Computed values

a single Ir adatom at a B-type step on Ir(111) with 50% Mg in the edge row, at every other site was studied in transition-state theory on r²SCAN+rVV10 (remark: this method missed its lab check on barriers; the adatom is metastable, as it's lower once it enters or rearranges the surface; the program warned about an electronic state; the added element's arrangement is assumed; the prefactor is assumed, and may be tenfold off), where its exchange rate per path for step descent at 25 °C equals 88000 s⁻¹, its exchange rate per path for step descent at 100 °C equals 2.7e+06 s⁻¹, its exchange rate per path for step descent at 250 °C equals 1.4e+08 s⁻¹ and its exchange rate per path for step descent at 400 °C equals 1.2e+09 s⁻¹.
Within transition-state theory on PBEsol, a single Rh adatom at a B-type step on Rh(111) with 50% Ag in the edge row, at every other site (remark: the same calculation in r2SCAN+rVV10 missed its lab check on barriers; the adatom is metastable, as it's lower once it enters or rearranges the surface; the added element's arrangement is assumed; the prefactor is assumed, and may be tenfold off) is found to have an exchange rate per path for step descent at 25 °C of 500000 s⁻¹, an exchange rate per path for step descent at 100 °C of 1.1e+07 s⁻¹, an exchange rate per path for step descent at 250 °C of 3.5e+08 s⁻¹ and an exchange rate per path for step descent at 400 °C of 2.4e+09 s⁻¹.
Within transition-state theory on RPBE with r²SCAN+rVV10's prefactor, an isolated Pt adatom at a close-packed step edge of Mo(110) (remark: the same calculation in r2SCAN+rVV10 missed its lab check on barriers; the prefactor is assumed, and may be tenfold off) is found to have an exchange rate per path for step descent at 25 °C of 0.00087 s⁻¹, an exchange rate per path for step descent at 100 °C of 0.93 s⁻¹, an exchange rate per path for step descent at 250 °C of 2600 s⁻¹ and an exchange rate per path for step descent at 400 °C of 210000 s⁻¹.
Within transition-state theory on r²SCAN+rVV10, a single Cu adatom at an A step (with a square microfacet), with Ge in every second site of its edge, of Cu(111) (remark: this method missed its lab check on barriers; the added element's arrangement is assumed; the prefactor is assumed, and may be tenfold off) is found to have an exchange rate per path for step descent at 25 °C of 3.7e+09 s⁻¹, an exchange rate per path for step descent at 100 °C of 1.3e+10 s⁻¹ and an exchange rate per path for step descent at 250 °C of 5.6e+10 s⁻¹.
a single Ag atom adsorbed at an A-type, square-microfaceted step of Co(0001) was studied in transition-state theory on RPBE (remark: the same calculation in r2SCAN+rVV10 missed its lab check on barriers; the prefactor is assumed, and may be tenfold off), where its exchange rate per path for step descent at 25 °C equals 0.22 s⁻¹, its exchange rate per path for step descent at 100 °C equals 75 s⁻¹, its exchange rate per path for step descent at 250 °C equals 57000 s⁻¹ and its exchange rate per path for step descent at 400 °C equals 2.2e+06 s⁻¹.
Within transition-state theory on r²SCAN+rVV10 with PBEsol's prefactor, a single W adatom at a B step (with a triangular microfacet) of Pt(111) (remark: this method missed its lab check on barriers; the adatom is metastable, as it's lower once it enters or rearranges the surface; the slab's magnetism may be an artefact; the prefactor is assumed, and may be tenfold off) is found to have an exchange rate per path for step descent at 25 °C of 5.1e+09 s⁻¹, an exchange rate per path for step descent at 100 °C of 2e+10 s⁻¹ and an exchange rate per path for step descent at 250 °C of 9.1e+10 s⁻¹.